DFT results

Compound & Method & Remark & Result \\
\hline
TaC(110)–Cd(0001) interface & r2SCAN+rVV10 & - & work of separation 2.24 J/m²; work of adhesion (at most twice the metal's surface energy) 0.919 J/m²; contact angle 0 degrees; spacing 2.37 Å \\
hexagonal YSi2(10-10)/cubic SrO(100) junction & r2SCAN+rVV10 & this method failed a lab check: work of separation & work of separation 0.760 J/m² \\